First-principles data

CHf2NNb2 (Cmmm, #65), using the Hf2Zr2CN cell parameters by r2SCAN => avg. NN distance rNN 2.224 Å, mean distance d_avg of the 3 nearest atoms from the Nb site 2.293 Å
Mg4Se3Te (Pm-3m, #221), +2% (111) biaxial strain by PBEsol+D3(BJ)-ATM => atomic volume 21.5 Å³/atom
Cd4S5Zn (I-4m2, #119) by MS1 (remark: doubtful: it includes the strain energy of another functional's geometry) => formation energy from the elements -0.66 eV per atom
As4Ge2MgZn (I-4, #82), using the MgZnSi2As4 cell parameters by r2SCAN => theoretical smallest direct gap 0.987 eV